Ag₂HgSnTe₃S in #8; r2SCAN+rVV10; elastic stiffness C44: 17.1 GPa; elastic stiffness C55: 19.7 GPa; elastic stiffness C66: 7.4 GPa; elastic stiffness C15: -2.4 GPa; elastic stiffness C25: -1.2 GPa; elastic stiffness C35: -2.2 GPa